CaY2O4 (space group Fd-3m) by HSE => electronic permittivity 3.28, refractive index 1.81, birefringence 0.000, reflectance below the gap 0.083, electronic polarisability 11.4 Å³ per formula unit
Ba3SrCa2Mo2O12 (space group P-4m2) by HSE => electronic permittivity 4.16, refractive index 2.04, birefringence 0.001, reflectance below the gap 0.117, electronic polarisability 35.7 Å³ per formula unit
Li4TaN3 (space group Ibca) by r²SCAN => electronic permittivity 4.79, ionic permittivity 5.18, refractive index 2.19, birefringence 0.093, reflectance below the gap 0.139, electronic polarisability 11.1 Å³ per formula unit
RbSn2(AsO4)3 (space group R-3c) by r²SCAN (remark: has imaginary modes) => electronic permittivity 2.96, refractive index 1.72, birefringence 0.025, reflectance below the gap 0.070, electronic polarisability 26.2 Å³ per formula unit, highest polar longitudinal frequency 1008 cm-1
Ba3MnHf2O9 (space group P-3m1) by HSE => electronic permittivity 4.88, refractive index 2.21, birefringence 0.008, reflectance below the gap 0.142, electronic polarisability 27.4 Å³ per formula unit
In(IO3)2(OH)·H2O (space group P-1) by r2SCAN and r2SCAN+rVV10 => electronic permittivity 3.54, ionic permittivity 6.53, refractive index 1.88, birefringence 0.197, reflectance below the gap 0.094, electronic polarisability 19.1 Å³ per formula unit
Zn2CrN3 (space group Cmc2_1) by HSE => electronic permittivity 8.41, refractive index 2.90, birefringence 0.090, reflectance below the gap 0.237, electronic polarisability 11.5 Å³ per formula unit
Na2Ni(SeO4)2·2H2O (space group P-1) by HSE => electronic permittivity 2.67, refractive index 1.63, birefringence 0.056, reflectance below the gap 0.058, electronic polarisability 17.2 Å³ per formula unit
InAlF6 (space group R-3) by r²SCAN => electronic permittivity 2.10, ionic permittivity 3.20, refractive index 1.45, birefringence 0.006, reflectance below the gap 0.034, electronic polarisability 6.39 Å³ per formula unit
Ca3MgS4 (space group P4/mmm) by HSE => electronic permittivity 4.63, refractive index 2.15, birefringence 0.004, reflectance below the gap 0.133, electronic polarisability 22.8 Å³ per formula unit
NiScGaO4 (space group Imma) by HSE => electronic permittivity 3.99, refractive index 2.00, birefringence 0.038, reflectance below the gap 0.111, electronic polarisability 9.02 Å³ per formula unit
Ba4In6O13 (space group Iba2) by r²SCAN => electronic permittivity 4.34, ionic permittivity 13.0, refractive index 2.08, birefringence 0.052, reflectance below the gap 0.123, electronic polarisability 45.7 Å³ per formula unit
C5H9ErN2O8 (space group C222_1) by HSE => electronic permittivity 2.43, refractive index 1.56, birefringence 0.067, reflectance below the gap 0.048, electronic polarisability 19.2 Å³ per formula unit
A-type dysprosia by r²SCAN => electronic permittivity 4.17, ionic permittivity 14.5, refractive index 2.04, birefringence 0.041, reflectance below the gap 0.117, electronic polarisability 8.24 Å³ per formula unit [experimental value: Dy2O3 (C, Ia-3): refractive index = 1.974 (at 589 nm); Dy2O3 (phase not stated): electronic permittivity = 3.42 (optical-region permittivity, evaporated thin film, amorphous or polycrystalline)]
Ca2NbWO6 (space group P2_1/c) by HSE => electronic permittivity 7.29, refractive index 2.70, birefringence 0.059, reflectance below the gap 0.211, electronic polarisability 19.8 Å³ per formula unit
PbNi(SeO3)2 (space group Cmc2_1) by r2SCAN+U and HSE06 => electronic permittivity 3.89, ionic permittivity 12.7, refractive index 1.97, birefringence 0.113, reflectance below the gap 0.107, electronic polarisability 17.0 Å³ per formula unit
BiCuSCl2 (space group Cmcm) by HSE => electronic permittivity 6.58, refractive index 2.56, birefringence 0.297, reflectance below the gap 0.193, electronic polarisability 17.0 Å³ per formula unit
ScMo2O7F (space group P2/c) by r²SCAN => electronic permittivity 4.30, ionic permittivity 11.1, refractive index 2.07, birefringence 0.215, reflectance below the gap 0.122, electronic polarisability 18.0 Å³ per formula unit
Ba3Fe3NbSi2O14 (space group P321) by HSE => electronic permittivity 3.61, refractive index 1.90, birefringence 0.091, reflectance below the gap 0.096, electronic polarisability 37.1 Å³ per formula unit
Ag2CdSiTeS3 (space group Cm) by r²SCAN => electronic permittivity 6.68, ionic permittivity 3.24, refractive index 2.58, birefringence 0.115, reflectance below the gap 0.195, electronic polarisability 30.2 Å³ per formula unit
Ba2Zn2B6O13 (space group P-1) by HSE => electronic permittivity 2.73, refractive index 1.65, birefringence 0.095, reflectance below the gap 0.060, electronic polarisability 24.5 Å³ per formula unit
BaDy2NiO5 (space group Immm) by r2SCAN+U and HSE06 => electronic permittivity 4.13, ionic permittivity 17.3, refractive index 2.03, birefringence 0.035, reflectance below the gap 0.116, electronic polarisability 15.0 Å³ per formula unit
Tl2Zn(H2P2O7)2·2H2O (space group P-1) by r²SCAN => electronic permittivity 2.65, ionic permittivity 5.59, refractive index 1.63, birefringence 0.036, reflectance below the gap 0.057, electronic polarisability 31.4 Å³ per formula unit
wurtzite cadmium sulphide by HSE => electronic permittivity 5.09, refractive index 2.26, birefringence 0.014, reflectance below the gap 0.149, electronic polarisability 6.90 Å³ per formula unit [experimental value: electronic permittivity = 5.32, refractive index = 2.32, size of the birefringence = 0.017 (single crystal, at 1400 nm)]
SrYAgSe2S (space group Cmcm) by r²SCAN => electronic permittivity 6.40, ionic permittivity 10.1, refractive index 2.53, birefringence 0.117, reflectance below the gap 0.188, electronic polarisability 22.7 Å³ per formula unit
Al(SeO4)F (space group C2/c) by HSE => electronic permittivity 2.58, refractive index 1.60, birefringence 0.053, reflectance below the gap 0.054, electronic polarisability 6.91 Å³ per formula unit
SrGeS2 (space group Pm) by HSE => electronic permittivity 7.44, refractive index 2.73, birefringence 0.543, reflectance below the gap 0.215, electronic polarisability 15.3 Å³ per formula unit
CrZrTaO6 (space group P4_2nm) by HSE => electronic permittivity 4.76, refractive index 2.18, birefringence 0.128, reflectance below the gap 0.138, electronic polarisability 13.8 Å³ per formula unit
CrOF (space group Cmcm) by r2SCAN+U+rVV10 and HSE06 => electronic permittivity 3.21, ionic permittivity 2.92, refractive index 1.79, birefringence 0.426, reflectance below the gap 0.080, electronic polarisability 3.82 Å³ per formula unit
CaZn2WN4 (space group Pmn2_1) by r²SCAN => electronic permittivity 5.89, ionic permittivity 6.52, refractive index 2.43, birefringence 0.037, reflectance below the gap 0.173, electronic polarisability 16.0 Å³ per formula unit
Sr2CaSb2 (space group P-3m1) by HSE => electronic permittivity 8.12, refractive index 2.85, birefringence 0.033, reflectance below the gap 0.231, electronic polarisability 30.5 Å³ per formula unit
SrAg2Te2 (space group P-3m1) by HSE => electronic permittivity 7.37, refractive index 2.71, birefringence 0.005, reflectance below the gap 0.213, electronic polarisability 23.4 Å³ per formula unit